First-principles data

PBEsol run on BaSr3Cu2O6 (C2), Li substituting for Cu (site 1 of 2), 16.7% Li finished: unit-cell edge length a = 5.323 angstrom, unit cell dimension b = 12.68 angstrom, length of lattice vector c = 5.315 angstrom, ⟨d_NN⟩ (dopant site, 4-fold coordination) = 2.072 angstrom, relative variation of the volume per atom = -0.099 %
r2SCAN+rVV10 run on GaAlLi2O4 (Pc) (remark: doubtful: it includes the strain energy of another functional's geometry) finished: mixing energy relative to LiGaO2 and LiAlO2 in the Pna21 structure = 2.578 meV/atom
AM05 run on GeSiO4 (Cmmm), Ta substituting for Ge, 1 in 4 finished: calculated largest gap near E_F = 2.461 eV, calculated E_gap (HOMO-LUMO) = 0.000 eV
SCAN run on AlScN2 (P3m1), (11-20) facet, 10.0 Å film (remark: doubtful: it includes the strain energy of another functional's geometry) finished: E_surf = 1.5 J m-2
PBE run on SnHgCO (R3m), (11-20) facet, 3.6 Å film finished: E_surf = 0.5 J m-2
AM05 run on SnSiGe2 (C2/m), (100) facet, 20.5 Å film, hydrogen-capped finished: IP = 4.2 eV
PET-OMat-S (machine-learned potential) run on RuWO4 (P-421m) finished: minimum optical phonon frequency ω_min at the Γ point (imaginary modes negative) = 161.9 cm⁻¹
PBEsol run on BiTlCl4 (Cmmm), (010) facet, 10.1 Å film finished: mean nearest-neighbor separation = 2.771 angstrom, slab thickness between the outermost nuclei = 9.015 angstrom, separation of the closest pair of atoms = 2.675 angstrom
PBEsol run on rutile-type CaBr2 (P42/mnm), neutral Br vacancy, 24-atom cell finished: total spin magnetic moment of the cell = 1 μ_B, largest on-site spin moment = 0.032 μ_B
PBE run on zinc-blende cadmium selenide (F-43m) finished: calculated largest gap near E_F = 0.501 eV, calculated E_gap (HOMO-LUMO) = 0.501 eV; vs measured: band gap = 1.7 eV (zincblende, 300 K)
r2SCAN run on AlInSb2 (P3m1) finished: unit-cell edge length a = 4.486 angstrom, length of lattice vector c = 7.403 angstrom
LDA run on Ti3Sc4O12 (R-3) finished: calculated band gap E_g = 2.5 eV
PBE run on FeIr2Ni4Ge (Pmmm), Cu substituting for Ni, under -0.5% of biaxial strain in the (100) plane (on the ordered crystal's own axes), 6.25% Cu finished: unit-cell edge length a = 3.743 angstrom, unit cell dimension b = 5.112 angstrom, length of lattice vector c = 5.165 angstrom, ⟨d_NN⟩ (dopant site, 12-fold coordination) = 2.614 angstrom, relative variation of the volume per atom = 0.157 %
PBEsol run on CdNa2Cl4 (Pbam), (010) facet, 5.9 Å film finished: IP = 7.0 eV
PBEsol run on NbScSi4 (I4/mmm), neutral scandium monovacancy (V_Sc), 24-atom cell, from the pure elements finished: formation energy E_f = 3.0 eV
LDA run on Li3AlGa2S3Se3 (Cm), (010) surface, 5.5 Å film (remark: doubtful: it includes the strain energy of another functional's geometry) finished: E_surf = 0.6 J m-2